Task: estimate the SOGGA result for Cd substituting for Zn (8-fold site) in Pd4Zn2SnGe (P4/mmm) (1 in 8) (remark: doubtful: it includes the strain energy of another functional's geometry).
Answer: substitutional energy 0.58 eV